Compound	Space group	System	Theory	Remark	r2SCAN final-state (FS) energy of H₂ split into neighbouring adsorbates [eV]
Mn6N	C2/m	(131) surface	DFT (r2SCAN)	on (131), next to Mn	-1.08